crystal & case & theory & remark & result \\
\hline
indium gallium oxide (amorphous, 3 In per 1 Ga) & O atom (bonded to 4 In; 3.37 Å from the defect) at an O vacancy holding two H (charge 0; as two H on metals; the missing O was bonded to 3 In and 1 Ga; nearest metals Ga at 2.1 Å, In at 2.2 Å, In at 2.2 Å, In at 2.3 Å and In at 3.6 Å) & r2SCAN & not checked against measurements; a learned potential made the glass; with the core hole its sign may differ & initial-state O 1s binding-energy shift (relative to its element's mean in the defect-free film) -0.26 eV; initial-state O 1s binding-energy shift (relative to the same atom without the defect) -0.04 eV \\
zircon (ZrSiO4) & complex formed by a P-on-Si substitution and an Y-on-Zr substitution, charge 0, atom: O with 1 P at 1.53 Å, 1 Zr at 2.23 Å and 1 Y at 2.44 Å, 1.5 Å from the defect & r2SCAN ΔSCF & such values missed their lab check & core-level O 1s binding-energy shift (relative to the perfect crystal) 0.91 eV; initial-state part of the O 1s shift (relative to the perfect crystal) 0.62 eV; final-state (screening) part of the O 1s shift (relative to the perfect crystal) 0.29 eV \\
reaction AlH3(N(CH3)3)* → AlH3* + N(CH3)3* on Al/Sc-terminated Al3Sc(111) precovered with 3.0 (Cp) per nm² & slab area 2.03 × 10⁻¹⁴ cm² per cell & harmonic transition-state theory on rev-vdW-DF2 & this method missed its lab check on clean surfaces' barriers; the surface itself rearranges; may include a further rebuilding of the surface; no saddle was found on the path; may be too fast, as any rise to the separated fragments isn't counted & log10 of the forward rate constant in s⁻¹ (200 °C) 7.9; log10 of the forward rate constant in s⁻¹ (300 °C) 9.0; log10 of the forward rate constant in s⁻¹ (400 °C) 9.8 \\
Ge/Sn co-substituted ZrO2 (monoclinic, P21/c) with cation fractions of 6.25% and 6.25%, respectively & zero external stress, random alloy modelled by one Zr28Ge2Sn2O64 SQS & PBEsol & not checked against measurements & mean optical permittivity 5.24 \\